Calculated properties

TlSe-type KInS2 in I4/mcm was studied in PBEsol+D3, where its direction-averaged hole mass mh (harmonic mean) equals 1.045 mₑ.
Within HSE06, InSc₂N₃ in No. 139 (remark: doubtful: two programs disagree under PBEsol) is found to have a direction-averaged hole mass mh (harmonic mean) of 0.462 mₑ.
Within r2SCAN, Zn₃HgCdS₅ in No. 6 is found to have a direction-averaged hole mass mh (harmonic mean) of 0.454 mₑ and a ΔE_mix vs. R3m Hg₂Zn₃S₅ and R3m Cd₂Zn₃S₅ of -0.323 meV atom⁻¹.
Within r²SCAN+D3(BJ), Sc₂SbAsS₆ in No. 6 is found to have a direction-averaged hole mass mh (harmonic mean) of 0.760 mₑ, an arithmetic mean of the Voigt and Reuss shear moduli of 20.15 GPa, a VRH Young's modulus of 51.05 GPa, a ΔE_mix vs. P21/m ScSbS₃ and P21/m ScAsS₃ of 6.315 meV atom⁻¹ and a νH of 0.267.
Within r²SCAN+D3(BJ), a 2D form of aluminium oxychloride in No. 29 (2 monolayers) is found to have a direction-averaged hole mass mh (harmonic mean) of 1.390 mₑ.
A 2D form of ZnSnS₂ in No. 8 (1-layer) was studied in LDA, where its direction-averaged hole mass mh (harmonic mean) equals 0.693 mₑ.
Within TASK, CuLiRbAs in No. 11 is found to have a direction-averaged hole mass mh (harmonic mean) of 0.345 mₑ.
Pb6Te3SeS2 in Pmmm was studied in GAM, where its direction-averaged hole mass mh (harmonic mean) equals 0.163 mₑ.
Within r2SCAN, AlCsH₂ in No. 63 is found to have a direction-averaged hole mass mh (harmonic mean) of 0.306 mₑ.
Within PBEsol, Al₂GaB₂N₅ in No. 44 (remark: doubtful) is found to have a direction-averaged hole mass mh (harmonic mean) of 0.688 mₑ.
Within optB88-vdW, a sheet of InGaSTe in R3m (3 layers) is found to have a direction-averaged hole mass mh (harmonic mean) of 2.129 mₑ.
SnLu₄GeTe₂ in No. 82 was studied in PBEsol (remark: doubtful: the gap is so narrow that the bands may be inverted), where its direction-averaged hole mass mh (harmonic mean) equals 0.396 mₑ.
Within LDA+SOC, a 2D form of SbTeCl in No. 156 (2 monolayers) is found to have a direction-averaged hole mass mh (harmonic mean) of 1.097 mₑ.
ordered AlP₀.₂₅As₀.₇₅ in No. 156 was studied in LDA, where its direction-averaged hole mass mh (harmonic mean) equals 0.308 mₑ.
Within WC, CaAl2Se4 in I422 (remark: doubtful) is found to have a direction-averaged hole mass mh (harmonic mean) of 0.977 mₑ.
NaBH₃ in No. 2 was studied in LDA (remark: doubtful), where its direction-averaged hole mass mh (harmonic mean) equals 1.415 mₑ.
Within r²SCAN+D3(BJ), InKAs in No. 2 is found to have a direction-averaged hole mass mh (harmonic mean) of 0.770 mₑ.
Within r2SCAN, Cd₂Ag₃CuI₈ in No. 5 (remark: doubtful: two programs disagree under PBEsol) is found to have a direction-averaged hole mass mh (harmonic mean) of 0.928 mₑ.
A 2D form of arsenic selenide in No. 164 (2 monolayers) was studied in PBEsol+D3(BJ), where its direction-averaged hole mass mh (harmonic mean) equals 0.556 mₑ.
Within LAK, AlScCl₆ in No. 146 is found to have a direction-averaged hole mass mh (harmonic mean) of 2.031 mₑ.
Ta₂ScYO₈ in No. 3 was studied in PBEsol (remark: doubtful), where its direction-averaged hole mass mh (harmonic mean) equals 2.756 mₑ.
GaInS₃ in No. 36 was studied in r²SCAN+D3(BJ), where its direction-averaged hole mass mh (harmonic mean) equals 0.805 mₑ.
aluminum niobate in No. 15 was studied in PBEsol, where its direction-averaged hole mass mh (harmonic mean) equals 1.092 mₑ, its arithmetic mean of the Voigt and Reuss shear moduli equals 97.39 GPa, its VRH Young's modulus equals 256.1 GPa, its νH equals 0.315 and its polycrystalline longitudinal sound velocity equals 8.157 km/s.
LaYGa2O6 in R32 was studied in PBEsol, where its direction-averaged hole mass mh (harmonic mean) equals 1.620 mₑ and its highest Γ-point phonon frequency of the simulation cell equals 700.4 cm^-1.
Na3LiTi4Ir4Sn4 in P-43m was studied in LDA (remark: doubtful), where its direction-averaged hole mass mh (harmonic mean) equals 0.741 mₑ.
CaSr₃N₂H₂ in No. 166 was studied in PBEsol (remark: doubtful), where its direction-averaged hole mass mh (harmonic mean) equals 3.350 mₑ.
Within r2SCAN, ReWTaS₆ in No. 8 is found to have a direction-averaged hole mass mh (harmonic mean) of 0.750 mₑ.
Sn₂RbKS₂O in No. 12 was studied in PBEsol, where its direction-averaged hole mass mh (harmonic mean) equals 0.243 mₑ.
Within rev-vdW-DF2, ordered W₀.₅Mo₀.₅O₃ in No. 6 (remark: doubtful) is found to have a direction-averaged hole mass mh (harmonic mean) of 1.772 mₑ.
Within PBEsol, ordered Si₀.₂₅Ge₀.₇₅C in No. 38 is found to have a direction-averaged hole mass mh (harmonic mean) of 1.158 mₑ, an arithmetic mean of the Voigt and Reuss shear moduli of 127.5 GPa, a VRH Young's modulus of 309.4 GPa, a ΔE_mix vs. P42/mnm SiC and P42/mnm GeC of 8.540 meV atom⁻¹, a νH of 0.214 and a theoretical Vickers hardness (Hv, empirical model) of 19.25 GPa.
Al₄Ga₂In₃ScN₁₀ in No. 5 was studied in PBEsol (remark: doubtful: it relaxed to a cell whose proportions differ from the given one's by over 8%), where its direction-averaged hole mass mh (harmonic mean) equals 1.786 mₑ and its ΔE_mix vs. I-4m2 In₂GaAl₂N₅ and I-4m2 Sc₂GaAl₂N₅ equals -2.788 meV atom⁻¹.
In₂BP₃ in No. 119 was studied in r²SCAN+D3(BJ), where its direction-averaged hole mass mh (harmonic mean) equals 0.194 mₑ.